Computed values

## amorphous In-Ga-Zn oxide (In:Ga:Zn = 1:3:6), Zn atom (bonded to 4 O; 4.00 Å from the defect) at interstitial H (charge +1; as a hydroxyl; nearest metals Zn at 2.4 Å, Zn at 2.5 Å, Zn at 2.5 Å, Zn at 2.6 Å and Ga at 2.8 Å)
LAK on r2SCAN geometries results
remark: such values missed their lab check; a learned potential made the glass
quadrupole coupling C_Q of ⁶⁷Zn: 37.3 MHz

## unimolecular gas-phase decomposition of Os(OH) to Os + OH
CCSD(T)//ωB97X-D3(BJ) results
remark: not checked against measurements; includes a large, rough spin-orbit shift
bond dissociation energy at 0 K: 3.51 eV